CaIrSn in P31m, neutral Sn vacancy, 27-atom cell by rev-vdW-DF2 -> N(E) within ~0.4 eV of EF 0.472 states/eV per atom
Hf3In in P63/mmc, no. 194 by DFT (LDA) -> atomic volume 20.3 Å^3/atom
YPdAs in P4/nmm, P substituting for As, 1 in 8 by MACE-MPA-0 (machine-learned potential) -> ΔE_sub -0.08 eV
spinel GeCu2O4, Se_{O}, 1 in 16 by DFT-r2SCAN -> lattice constant a 5.603 angstrom, c lattice constant 10.62 angstrom, average distance from the dopant site to its 3 nearest neighbors 2.295 angstrom, relative change in volume per atom 9.758 %